{"compound": "SF₄ on fluorinated α-Al₂O₃(0001), bridging F density 15.3 × 10¹⁴ cm⁻²", "system": "molecular adsorption, coverage 0.73 nm⁻²", "method": "r²SCAN+rVV10", "smallest interatomic distance between non-bonded adsorbate S and surface F atoms [Å]": 2.91, "maximum adsorption-induced S–F bond length change [Å]": 0.009}